{"compound": "Al1 As4 Ga3", "space_group": "P-4m2", "system": "neutral gallium-site vacancy (V_Ga) (site 1 of 2), under +1% of biaxial strain in the (001) plane, 32-atom cell", "method": "DFT (PBEsol)", "mean outward shift of the defect site's first shell of neighbours [Å]": -0.212, "largest shift of a host atom [Å]": 0.230}
{"compound": "Se3 Te1 Ti1 Zr1", "space_group": "Pm", "system": "neutral selenium-site vacancy (V_Se) (site 2 of 3), 24-atom cell", "method": "PBE+D3(BJ)", "mean outward shift of the defect site's first shell of neighbours [Å]": 0.330, "largest shift of a host atom [Å]": 0.352}
{"compound": "Ti2InN MAX phase", "system": "neutral titanium-site vacancy (V_Ti), 32-atom cell", "method": "DFT-LDA", "mean outward shift of the defect site's first shell of neighbours [Å]": 0.075, "largest shift of a host atom [Å]": 0.085}
{"compound": "Ge4 Si3 Sn1", "space_group": "P-4m2", "system": "neutral germanium on the tin site (Ge_Sn), 32-atom cell", "method": "DFT (PBE)", "mean outward shift of the defect site's first shell of neighbours [Å]": -0.124, "largest shift of a host atom [Å]": 0.125}
{"compound": "S1 Se1 Zn2", "space_group": "P-4m2", "system": "neutral zinc on the selenium site (Zn_Se), 32-atom cell", "method": "DFT (PBE)", "mean outward shift of the defect site's first shell of neighbours [Å]": -0.076, "largest shift of a host atom [Å]": 0.609}
{"compound": "Nb2CAs MAX phase", "space_group": "P63/mmc", "system": "neutral As-on-C antisite, 32-atom cell", "method": "r2SCAN meta-GGA", "mean outward shift of the defect site's first shell of neighbours [Å]": 0.231, "largest shift of a host atom [Å]": 0.234}
{"compound": "InGaAl5As7", "space_group": "P1", "system": "neutral As vacancy (site 3 of 7), 28-atom cell", "method": "DFT (PBE)", "mean outward shift of the defect site's first shell of neighbours [Å]": -0.240, "largest shift of a host atom [Å]": 0.616}
{"compound": "rutile GeO2", "space_group": "P42/mnm", "system": "neutral Ge vacancy, 48-atom cell", "method": "r2SCAN meta-GGA", "mean outward shift of the defect site's first shell of neighbours [Å]": 0.079, "largest shift of a host atom [Å]": 0.114}